## Ag3AsSe4 [I-42m]
HSE06 + spin-orbit coupling results
maximum hole effective mass over all directions: 0.86 m₀
density of states effective mass of holes: 1.0 m₀
VB effective density of states at 300 K: 2.7e+19 per cm³

## half-Heusler MgPdSb
r2SCAN meta-GGA results
plasma frequency: 6.33 eV
root-mean-square Fermi velocity: 8.91 ×10⁵ m/s
resistivity–mean free path product (ρλ): 11.4 ×10⁻¹⁶ Ω m²

## Pd₆Al₅ [Immm, no. 71]
r2SCAN meta-GGA results
modulus of rigidity (G): 42.2 GPa
Young's modulus E: 116 GPa
Poisson ratio (ν): 0.37
theoretical density: 7.88 g/cc
hydrostatic bulk modulus: 152 GPa
universal anisotropic index: 2.4

## ScTi₂PtN [I4/mcm, no. 140]
r2SCAN meta-GGA results
mean atomic volume: 14.4 Å³/atom

## YNi₂Sn₂ [C2/m, no. 12]
r2SCAN meta-GGA results
interband contribution to ε2 at 0.5 eV: 50
interband contribution to ε2 at 0.75 eV: 34
interband contribution to ε2 at 1 eV: 19
interband contribution to ε2 at 1.25 eV: 14
interband contribution to ε2 at 1.5 eV: 12
interband contribution to ε2 at 2 eV: 12

## CoVAsO₆ [P3̄1c, no. 163]
HSE06 hybrid DFT results
largest sphere-integrated Co moment magnitude: 2.67 Bohr magnetons

## La₂YNi [Cmcm, no. 63]
r2SCAN meta-GGA results
mean atomic volume: 28.7 Å³/atom

## Ba₂PtGa₇ [P4̄m2, no. 115]
r2SCAN meta-GGA results
ħω_p (intraband, unscreened): 4.16 eV
lowest bare plasma energy over all polarisations: 2.88 eV
energy of the lowest plasmon mode: 12.06 eV
plasmonic quality factor −ε1/ε2 at 633 nm: 0.23
solar absorptance of an opaque sample: 38 %
visible light transmittance of a 10 nm film: 21 %

## Sr₂MgTcO₆ [Fm3̄m, no. 225]
r2SCAN meta-GGA results
magnetization: 0.096 T
degree of spin polarisation at the Fermi energy: 100 %

## HfZr₂CoRh₂Al₃ [Amm2, no. 38]
r2SCAN meta-GGA results
incompressibility: 157 GPa

## RbMnSe2 [I-4m2]
r2SCAN+rVV10 results
avg. Bader vol. (Rb): 26.1 Å^3
avg. Bader vol. (Mn): 14.1 Å^3
avg. Bader vol. (Se): 35.3 Å^3

## Ti₄NiInN₂ [P6̄m2, no. 187]
r2SCAN meta-GGA results
ΔHf: -1.12 eV/atom

## BaPt3Ag2 [P6/mmm]
r2SCAN meta-GGA results
modulus of rigidity (G): 51.8 GPa
Young's modulus E: 136 GPa
Poisson ratio (ν): 0.32
theoretical density: 12.9 g/cc
hydrostatic bulk modulus: 123 GPa
universal anisotropic index: 0.14

## C₁₈H₃₀N₁₂NiO₈S₆ [P1̄, no. 2]
r2SCAN+rVV10 results
hull distance: 197 meV/atom
cohesive energy: 4.46 eV/atom
theoretical density: 1.77 g/cc

## Au₂AgGa [P4/mmm, no. 123]
r2SCAN meta-GGA results
interband contribution to ε2 at 0.5 eV: 57
interband contribution to ε2 at 0.75 eV: 35
interband contribution to ε2 at 1 eV: 25
interband contribution to ε2 at 1.25 eV: 15
interband contribution to ε2 at 1.5 eV: 12
interband contribution to ε2 at 2 eV: 14

## La₂Zn₁₅Al₂ [R3̄m, no. 166]
r2SCAN meta-GGA results
ΔHf: -0.30 eV/atom

## Ti₃O₃N₂ [Cm, no. 8]
r2SCAN meta-GGA results
electron DOS effective mass: 1.6 m₀
conduction-band effective DOS at 300 K: 5.3e+19 per cm³
energy offset of the second conduction band from the first: 0.31 eV
hole mass: 2.0 m₀
density of states effective mass of holes: 3.2 m₀
VB effective density of states at 300 K: 1.4e+20 per cm³

## AcCuMgSe₃ [P2₁/m, no. 11]
r2SCAN meta-GGA results
calculated lowest direct bandgap including spin-orbit interaction: 1.20 eV

## RhPO₄ [Imma, no. 74]
r2SCAN meta-GGA results
mh* (∥ b): 3.1 m₀
c-axis hole effective mass: 3.3 m₀
effective mass of holes in the a direction: 4.7 m₀

## Mn₃Pd₄Sn [I4/mmm, no. 139]
r2SCAN + spin-orbit coupling results
mL(Pd) with spins along the c direction: 0.005 Bohr magnetons
μ_orb of Pd (spins ∥ a): 0.005 Bohr magnetons

## V3Ru5 [Cmmm]
r2SCAN meta-GGA results
remark: metallic, and in good metals electrons carry most of the heat
Pugh ratio (K/G): 2.41
longitudinal sound velocity: 6.56 km/s
speed of sound (transverse waves): 3.39 km/s
average acoustic velocity: 3.80 km/s
Debye temperature (ΘD): 475 K
κL,min: 1.3 W m⁻¹ K⁻¹

## Li₄Co₃O₇ [P1̄, no. 2]
r2SCAN+U results
avg. Bader vol. (Li): 2.8 Å^3
avg. Bader vol. (Co): 6.9 Å^3
avg. Bader vol. (O): 11.4 Å^3

## Mg₂Pd₄GaSn [R3̄m, no. 166]
r2SCAN meta-GGA results
reflectance at a wavelength of 450 nm: 20 %
reflectance at a wavelength of 550 nm: 53 %
reflectance at a wavelength of 633 nm: 77 %
reflectance at a wavelength of 650 nm: 81 %

## Bi3(Se2O5)(SeO3)3F [P21]
r2SCAN meta-GGA results
band gap pressure coefficient: -43.9 meV/GPa
calculated V(dE_g/dV): 1.33 eV
calculated hydrostatic deformation potential of the lowest direct gap (dE/d ln V): 1.07 eV
hydrostatic bulk modulus: 30.2 GPa